DFT results

formula & case & theory & remark & ΔE for moving the solute from an interstitial site in bulk CoSi$_2$ to the segregation site (negative = downhill) [eV] \\
\hline
interstitial O at the Si-terminated CoSi$_2$(111)/N-terminated WC-type TaN(0001) coincidence interface & most stable interstitial site that displaces no host atom, one solute atom per 0.86 nm², matched at 7:12 surface cells, rotated by 10.9°, TaN strained by -2.2% and -2.2% & r²SCAN & not checked against measurements; an idealized interface, with no sites tried inside the TaN; a lower structure may exist; the clean interface may be only metastable & -1.36 \\